| compound | theory | remark | standard deviation across sites of the lowest single-hop activation energy of F, charge +1 [eV] |
|---|---|---|---|
| F on O's site in amorphous InGaZnO4 | HISS | a learned potential made the glass; not checked against measurements; a lower hop is often missed; one hop doesn't show how mobile it is; the sites that gave a value needn't be typical | 0.57 |